Simulation summary

With PBEsol+D3(BJ), we obtain for CdZnSiO4 (Cm) a calculated maximum gap around the Fermi energy of 1.303 eV and a calculated occupied-unoccupied gap of 1.303 eV.
Calculations on a neutral Nb-on-Mo antisite defect (Nb_Mo) (site 4 of 4) in NbMo15 (Pm-3m, No. 221) (32-atom cell) with WC yield a near-Fermi-level density of states (DOS, window half-width ≈ 0.4 eV) of 0.589 states/eV per atom.
Calculations on neutral interstitial C (C_i) in Y4SnBi2 (I-42d, No. 122) (28-atom cell, from the pure elements) with PBEsol yield a formation energy E_f of 1.3 eV.
With r2SCAN, we obtain for neutral interstitial F (F_i) in Al4N3P (Pm, No. 6) (32-atom cell) a greatest distance moved by any host atom of 0.194 angstrom.
With HSE06, we obtain for BaAsF (C2/m, No. 12) (remark: doubtful: it includes the strain energy of another functional's geometry) a formation energy of -2.4 eV/atom.
With PBEsol+U, we obtain for Li4NpO5 (I4/m, No. 87) a calculated occupied-unoccupied gap of 2.618 eV.
With PBEsol, we obtain for the (100) facet of Y2Pt2In (P4/mbm, No. 127) (15.4 Å film) (remark: doubtful) a near-Fermi-level density of states (DOS, window half-width ≈ 0.2 eV) of 0.597 states/eV per atom.
With MACE-MPA-0 (machine-learned potential), we obtain for Ti2Nb2CN3 (P4/mmm, No. 123) (remark: without LO-TO splitting) a highest Γ-point phonon frequency of 616 cm-1.
Calculations on Cs2CaZn2Se4 (C2/m, No. 12) with HSE06 yield a mass density of 4.584 g cm⁻³, an average nearest-neighbor distance ⟨d_NN⟩ of 2.771 angstrom, a lattice parameter along the a axis of 16.18 angstrom, a unit-cell parameter b of 4.222 angstrom, a lattice parameter c of 8.416 angstrom and an angle β between the conventional lattice vectors a and c of 108.5 °.
With SCAN+rVV10, we obtain for ZrTi3N4 (Pmmm, No. 47) a near-Fermi-level density of states (DOS, window half-width ≈ 0.4 eV) of 0.402 states/eV per atom.
With PBEsol, we obtain for Sc6BiSb3Te2 (C2, No. 5) a formation energy of -1.0 eV/atom.
Calculations on the (100) surface of Au5Ag4 (I4/mmm) (8.6 Å film) with r2SCAN+D4 yield a surface energy σ of 1.4 J/m2.